[r2SCAN] substitutional P on the Si sublattice at the B20 CoSi(001)/Ta-terminated WC-type TaN(0001) coincidence interface, 1 solute per 1.54 nm², 8:21 surface unit cell match, twist angle 0°, TaN strain -0.5% and -1.5% (remark: not checked against measurements; an idealized interface, with no sites tried inside the TaN; r2SCAN probably overstates its magnetism; the host has moments that may be an artifact; the interface was relaxed in a higher electronic state): energy of the solute at its most stable segregation site minus that on a substitutional site in bulk CoSi = -0.96 eV
[r2SCAN on HSE06 geometries] α-Al2O3 (space group R-3c), F on O's site next to Ga on Al's site, charge 0, spin 1/2, about C1 symmetry, nucleus: O with 3 Al at 1.82 to 1.92 Å and 1 Ga at 1.94 Å, 1.94 Å from the atom with the most spin (remark: this charge is never the stable one; in a test radical the isotropic part was over 25% off the all-electron value): isotropic ¹⁷O hyperfine constant A_iso = -120 MHz, axial component of the ¹⁷O hyperfine tensor, (A∥ − A_iso)/2 = -14.9 MHz
[r2SCAN+rVV10] a 3-atom W cluster on monolayer WS2, lowest form found, unreacted with the surface (remark: this method missed its lab check; the intact adatom is only metastable; rests on an intact structure that is metastable against reacting with the surface; the flat form isn't level): binding energy per atom relative to isolated adatoms (positive = bound) = 2.25 eV, adatom detachment energy (one atom, final state an isolated adatom) = 3.89 eV
[DD-RSH-CAM] MgAl₂O₄ spinel (space group Fd-3m), iron interstitial: minimum Fe–O interatomic distance in charge state +4 = 1.91 Å, minimum Fe–O interatomic distance in charge state +3 = 1.93 Å, minimum Fe–O interatomic distance in charge state +2 = 1.91 Å, minimum Fe–O interatomic distance in charge state +1 = 1.97 Å, minimum Fe–O interatomic distance in charge state -1 = 2.09 Å, minimum Fe–O interatomic distance in charge state -2 = 2.12 Å
[CCSD(T)//ωB97X-D3(BJ)] gaseous NbI5, name: niobium pentaiodide (remark: not checked against measurements; this method's vertical and adiabatic electronic energies are in an impossible order, so at least one is poor): adiabatic electron affinity (AEA) = 3.51 eV
[RPBE//r2SCAN+rVV10] (10-10) surface of GaN, capped with one NH₂ per top-layer Ga and one H per top-layer N, in which 4.1 NH₂ per nm² have been replaced by Cl, reaction NH2(surface) + 1/2 Cl2(g) → Cl(surface) + 1/2 N2(g) + H2(g), surface unit cell of 0.99 nm² (remark: not checked against measurements): coverage-averaged reaction energy, 0 → this coverage = -1.10 eV
[PBEsol ΔSCF on r2SCAN+rVV10 geometries] NH₂/NH-terminated β-Si₃N₄(0001) with 6.0 NH₂ nm⁻² and 6.0 NH nm⁻², C atom (in a molecule with no bond to the surface; bonded to H, 2 C and Ru; one of 8 alike) of intact adsorbed Ru(EtCp)2, areal coverage of 0.67 per square nanometer (remark: not checked against measurements): core-level C 1s binding-energy shift (relative to C bonded to H, 2 C and Ru in gaseous Ru(EtCp)2, a mean over 8 such atoms) = -0.83 eV
[G0W0@ωB97X-D3(BJ)//ωB97X-D3(BJ)] gaseous [InBr3]2, name: indium tribromide dimer (remark: not checked against measurements): IE of occupied level 8, numbered from the top with degenerate levels merged = 13.2 eV, IE of occupied level 9, numbered from the top with degenerate levels merged = 15.4 eV, IE of occupied level 10, numbered from the top with degenerate levels merged = 23.8 eV, IE of occupied level 11, numbered from the top with degenerate levels merged = 23.8 eV, IE of occupied level 12, numbered from the top with degenerate levels merged = 24.6 eV, IE of occupied level 13, numbered from the top with degenerate levels merged = 25.7 eV
[r2SCAN+rVV10] 4H polytype SiC(11-20), adsorbed O coverage 3.7 nm⁻² on the initially clean surface, surface unit cell of 1.07 nm² (remark: a lower structure may exist; a rebuilt layer, which a real surface needn't reach; this method missed its lab check on level shifts): VBM of the upper half of the slab vs. vacuum = -5.73 eV, LUMO level of the upper half of the slab relative to vacuum = -4.11 eV
[r2SCAN with HSE06 band edges] cubic ordered Ga₀.₇₅Al₀.₂₅P (space group P-43m), ruthenium interstitial, ordered alloy (remark: a lower state may be missing; less sure for a partly filled d or f shell; a charge may not be stable): acceptor ionization energy (0/-) = 1.92 eV, (0/-) acceptor level below the conduction band = 0.37 eV, (-/2-) double acceptor level above the valence band = 1.92 eV, (-/2-) double acceptor level below the conduction band = 0.36 eV
[rev-vdW-DF2 on r2SCAN+rVV10 geometries] amorphous Si-O-C network in which 9% of the atoms are C and none are H (model stoichiometry Si₄₂C₁₀O₆₄), reaction Si-C + H2S → Si-SH + H-C of one molecule with one Si-C bond, one site selected for low TS energy, d(Si–C) = 1.94 Å, attacked Si with 3 O and 1 C neighbors, leaving C with 4 Si, ∠Si–C–Si = 106°, 110°, 114° from the attacked bond (remark: the same calculation in r2SCAN+rVV10 missed its lab check on reaction energies; the glass is a bond-switching model): reaction energy ΔE referenced to the isolated molecule and the bare glass, negative if favorable = -0.04 eV
[rev-vdW-DF2] clean Si(001)-2×1, band of the antisymmetric Ge-H stretch of GeH2 bonded to Ge (one mode per cell) at the reacting site after the step Ge2H6(g) → Ge2H5* + H* (at neighbouring atoms of two dimers in one row (bare Si and bare Ge)), 2.4 nm² cell (remark: the product may have lower forms): harmonic wavenumber = 2089 cm-1
[PBEsol] OH-terminated α-cristobalite SiO₂(101) with 4.9 single Si-OH groups per nm², band of the symmetric C-H stretch of CH3 bonded to Si (3 modes per cell) at the reacting site before the step O-SiMe3* + Al2Me6 → O-Al2Me5* + SiMe4 (earlier: SiMe3(NMe2) binds at O-H and loses NMe2 as HNMe2), 1.6 nm² supercell (remark: not checked against measurements): infrared intensity per cell for polarization perpendicular to the surface = 1.7 km/mol
[r2SCAN] perfect crystal of C11b MoSi2, uniaxially strained normal to (112) at 0 K, clamped laterally, no shear deformation, smallest cell, slip suppressed by construction: mean lateral stress at the highest normal stress, tension positive = 8.6 GPa
[LAK on r2SCAN geometries] amorphous In-Zn oxide (In:Zn = 2:1), In atom (bonded to 5 O at 2.05 to 2.34 Å), defect-free, quenched sample 8 (remark: such values missed their lab check, which had only other elements; a learned potential made the glass): ¹¹⁵In NQCC (C_Q) = -245 MHz
[HSE06] monoclinic ZrO₂, aluminum replacing zirconium adjacent to fluorine replacing oxygen, charge +1, spin 1/2, on the O site with 3 Zr at a mean 2.09 Å, about C1 symmetry, nucleus: O with 3 Zr at 2.05 to 2.17 Å, 2.74 Å from the atom with the most spin (remark: a lower, rearranged state exists): smallest-magnitude principal value of the ¹⁷O hyperfine tensor = 1.03 MHz, ¹⁷O principal hyperfine coupling constant (middle by magnitude) = 1.24 MHz, oxygen-17 hyperfine interaction tensor eigenvalue farthest from zero = -23.0 MHz, A_iso^core(¹⁷O) = 6.71 MHz
[RPBE on rescaled r2SCAN geometries] TaC (space group Fm-3m), free-standing 1.11 nm thick (110) film, 7 atomic layers, 300 K, current along [1-10] (remark: not checked against measurements): width-normalized ballistic conductance = 9.03 G₀/nm, conductance per unit cross-section in the ballistic limit = 0.628 ×10¹⁵ S/m², ratio of ballistic conductance per cross-sectional area to that of the bulk = 0.594, conductivity ratio σ/σ_bulk assuming equal, constant relaxation times = 0.303
[ωB97M-V/SMD//B3LYP-D4] Ti-O bond scission of TiF₃-OSi(OH)₃ by water in aqueous solution, as a cluster model of Ti silicate, pure-water hydrolysis, 3 explicit water molecules added (remark: this method missed its lab check; the change with temperature is unreliable; rough, as its top isn't a saddle; the metal has fewer neighbors than in many solids, so may react far more easily than its film; the metal may hold too few waters; ωB97M-V's barriers on metals are below measured ones; forms with a further bridge, which can be much lower, were left out): Gibbs free energy of activation ΔG‡ at 80 °C for the greatest climb from the reactants or any previously reached minimum = 39.2 kJ/mol, log10(k_Eyring/s⁻¹) per bond at 80 °C in pure water = 7.1, Gibbs free energy of activation ΔG‡ at 160 °C for the greatest climb from the reactants or any previously reached minimum = 38.7 kJ/mol, log10(k_Eyring/s⁻¹) per bond at 160 °C in pure water = 8.3
[rev-vdW-DF2] HI adsorbed on the Si-terminated NiSi₂(111) surface pre-covered by 6.9 I nm⁻², 1.15 nm² surface supercell (remark: an adsorbed state may be short-lived): net Bader charge of the adsorbate = -0.01 e, work-function difference between the surface with and without the adsorbate = 0.03 eV, top harmonic vibrational frequency of the adsorbed species = 2063 cm-1
[rev-vdW-DF2//r2SCAN+rVV10] MoCl₅ on the chlorinated monoclinic HfO₂(-111) slab, terminal Cl at 2.3 nm⁻² and bridging Cl at 6.9 nm⁻², molecularly adsorbed at 0.76 per nm² (remark: not checked against measurements): adsorption energy, defined as E(adsorbate/surface) − E(surface) − E(free adsorbate) = -0.48 eV
[ωB97X-D3(BJ)] ligand-exchange pathway from SiH₂F₂ + AlH₃ to SiH₃F + AlH₂F in the gas phase: molar reaction entropy ΔrS at T = 298 K and p = 1 bar = 9.6 J/(mol K), zero-point energy correction to the reaction enthalpy = 3.5 kJ/mol
[LAK on r2SCAN geometries] amorphous indium gallium oxide with an atomic In:Ga ratio of 1:1, Ga atom (bonded to 5 O at 1.89 to 2.15 Å), quenched sample no. 8, free of defects (remark: such values missed their lab check; a learned potential made the glass; the sign means little, as η is near 1): C_Q (e²qQ/h) of ⁷¹Ga = 15.3 MHz
[r2SCAN+rVV10] unsupported 6-cation-layer HfO₂ (001) slab cleaved from the antipolar Pbca phase, 10.0 × 5.2 × 5.0 Å indexing cell, bare, 1 Hf replaced by Ti per 52 Å² cell, dopants in the top cation layer (remark: not checked against measurements): site-averaged titanium effective coordination number = 4.3, mean Ti bond distance = 1.882 Å, average Bader charge of Ti = 2.26 e, average change in bond vectors far from the dopants = 0.01 Å
[harmonic transition-state theory on rev-vdW-DF2] reaction MoH2Cp2* → MoH2(Cp)* + (Cp)* on Mo(321) precovered with 6.6 CO per nm², 1.67 nm² surface supercell (remark: this method missed its lab check on clean surfaces' barriers; the barrier may be too high, as the path starts above the reactants' lowest state; may be too fast, as any rise to the separated fragments isn't counted): decadic logarithm of the reactive sticking coefficient at 300 °C in the absence of blocking by the layer = 0.0